r²SCAN predicts that P substituting for Si at the (114)[1-10] symmetric tilt grain boundary in C11b WSi2 (substituting on the most open Si site, one solute atom per 0.82 nm²) (remark: not checked against measurements) has a segregation energy from a substitutional site in bulk WSi2 (negative if bound) of -0.65 eV.